{"compound": "YCuCl4", "space_group": "I41/a", "method": "HSE", "calculated energy gap [eV]": 3.9}